Calculated properties

According to DFT (r2SCAN), Ga2Al4NP2As3 (#8) has a mean atomic volume of 19.7 Å³/atom.
According to PET-OMAD-S (machine-learned potential), W2GeSi3 (Amm2) has a mean atomic volume of 13.8 Å³/atom.